DFT results

Calculations on an O monovacancy in tetragonal BaLa2Sc2O7 [P42/mnm, No. 136] (site 8j at 0.3 0.3 0.29) with DFT-HSE06 (remark: further charges may be stable) yield a trap level Et − Ev (+2/+1) of 3.22 eV, a trap depth Ec − Et (+2/+1) of 2.11 eV, a trap level Et − Ev (+1/0) of 4.11 eV and a trap depth Ec − Et (+1/0) of 1.22 eV. With DFT-HSE06, we obtain for H in an interstitial position in tetragonal zinc orthosilicate [I-42d, No. 122] a trap level Et − Ev (+1/−1) of 4.16 eV and a trap depth Ec − Et (+1/−1) of 0.58 eV. Calculations on As on Si's site in CuSi2P3 [Cc] (site 4a at 0.48 0.08 0.5) with r2SCAN with HSE06 band edges yield a trap level Et − Ev (+1/0) of 0.81 eV and a trap depth Ec − Et (+1/0) of 0.17 eV. Calculations on Li incorporated on the Cd sublattice in monoclinic CdZn2Te3 [Cc, No. 9] with DD-RSH-CAM yield a trap level Et − Ev (0/−1) of 0.06 eV and a trap depth Ec − Et (0/−1) of 2.40 eV. Calculations on an O self-interstitial in monoclinic Hf3SnO8 [P2, No. 3] with r2SCAN with HSE06 band edges yield a trap level Et − Ev (+2/+1) of 0.47 eV, a trap depth Ec − Et (+2/+1) of 5.04 eV, a trap level Et − Ev (+1/0) of 1.02 eV, a trap depth Ec − Et (+1/0) of 4.49 eV, a trap level Et − Ev (0/−2) of 2.60 eV and a trap depth Ec − Et (0/−2) of 2.90 eV. Calculations on S incorporated on the O sublattice in triclinic niobia [P1, No. 1] (site 1a at 0.62 0.4 0.85) with DFT-HSE06 yield a trap level Et − Ev (+4/+2) of 1.85 eV and a trap depth Ec − Et (+4/+2) of 1.20 eV. With DFT-HSE06, we obtain for a Zr self-interstitial in orthorhombic ZrSnS3 [Pnma, No. 62] (remark: further charges may be stable) a trap level Et − Ev (+4/+3) of 0.69 eV, a trap depth Ec − Et (+4/+3) of 0.84 eV, a trap level Et − Ev (+3/+2) of 0.95 eV, a trap depth Ec − Et (+3/+2) of 0.58 eV, a trap level Et − Ev (+2/+1) of 1.39 eV and a trap depth Ec − Et (+2/+1) of 0.13 eV. Calculations on Cu vacancy in Cu6Zn3As4S12 [R3] (site 9b at 0.04 0.59 0) with DD-RSH-CAM yield a trap level Et − Ev (0/−1) of 0.39 eV and a trap depth Ec − Et (0/−1) of 1.56 eV.